## KC3O3 (Fddd), electrons
r2SCAN + spin-orbit coupling results
remark: The undoped crystal's own electrons and holes change the coefficient by 10 μV/K or more up to 10¹⁸ per cm³ at 900 K, and the second set's often at heavier doping and lower temperature too. Those values hang on the gap, and on giving electrons and holes the same relaxation time. r2SCAN usually makes a gap too narrow. HSE06 gives these bands a gap of 1.79 eV
Seebeck coefficient (1e+18 cm⁻³ doping, 900 K): -607 μV/K
Seebeck coefficient (1e+19 cm⁻³ doping, 900 K): -602 μV/K
Seebeck coefficient (1e+20 cm⁻³ doping, 900 K): -407 μV/K
Seebeck coefficient (1e+21 cm⁻³ doping, 900 K): -208 μV/K